First-principles data

[r²SCAN+rVV10] distorted bare cubic TaN(100) surface, H2 adsorbed on a full inhibitor layer of acetic acid (bound by AcOH → C2H3O2* + ½ H2; 5.2 per nm²), 1.54 nm² cell (remark: this method missed its lab check on layers' densities and losses; the ideal slab's distortion is peculiar to this cell): energy change on adsorption of the intact molecule (negative if bound) = -0.07 eV
[RPBE//r²SCAN+rVV10] clean NiSi(010) facet (space group No. 62 in the Pnma setting, shortest lattice vector b), reaction HfCp(NMe2)3 → Hf(NMe2)3* + C5H5* (with further changes of bonds; HfCp(NMe2)3 = (cyclopentadienyl)tris(dimethylamido)hafnium), 1.13 nm² cell (remark: not checked against measurements; other bonds change too; the slab has a lower form): ΔE_rxn (separated reactants → adsorbed products) = 0.52 eV
[rev-vdW-DF2//r²SCAN+rVV10] amorphous WO3 with 4.1 OH per nm² (a model of tungsten's native oxide), carrying the product of O-H* + Mo(NtBu)2(NMe2)2 → O-Mo(NtBu)2(NMe2)* + HNMe2, H2 adsorbed, 1.46 nm² cell (remark: not checked against measurements; one patch of a glass that a learned potential made; the precursor's own reaction is doubtful): energy change on adsorption of the intact molecule (negative if bound) = -0.10 eV
[transition-state theory on optB88-vdW//r²SCAN+rVV10] amorphous MoO₃ slab with a surface OH density of 4.1 per nm², modeling the native oxide on molybdenum, reaction O-[C4H12NSi]* + MoCl5 → O-MoCl4* + [C4H12NSi]Cl at a full inhibitor layer of bis(dimethylamino)dimethylsilane (bound by SiMe2(NMe2)2 + H* → SiC4H12N* + C2H7N; 2.0 per nm²), less one molecule per cell,, 1.46 nm² cell, gas at 10 Pa (remark: not checked against measurements; an unconfirmed saddle; one patch of a glass that a learned potential made; with estimated vibrations): log10 of the net rate per site in s⁻¹ at 250 °C, for this reaction in the absence of competing ones = -3.3, log10 of the net rate per site in s⁻¹ at 400 °C, for this reaction in the absence of competing ones = -2.0, log10 of the net rate per site in s⁻¹ at 550 °C, for this reaction in the absence of competing ones = -1.6